Calculated properties

formula  space group  functional  cell volume per atom [Å³ per atom]
Ba3CaH8  Pm-3m  DFT-PBE  19